Simulation summary

r2SCAN meta-GGA gives a dilute Ta solute in V5SiC2 in I4/mcm an enthalpy of solution of Ta of 0.11 eV, a solution energy of Ta referenced to its chemical potential at saturation of 0.62 eV and a relaxation volume of the Ta solute of 4.8 Å3.

r2SCAN meta-GGA predicts that a dilute Ta solute in CsCl-type ruthenium monosilicide in Pm-3m has an enthalpy of solution of Ta of -0.56 eV, a solution energy of Ta referenced to its chemical potential at saturation of 0.54 eV and a relaxation volume of the Ta solute of 8.0 Å3.